Calculated properties

tetragonal HfZrMoRh (P4mm, #99); PBEsol (remark: without LO-TO splitting); highest optical phonon frequency at Γ 216 cm^-1
orthorhombic ruthenium dinitride (RuN2) (Pnnm, #58), under 3 GPa pressure; PBEsol (remark: without LO-TO splitting); highest optical phonon frequency at Γ 1022 cm^-1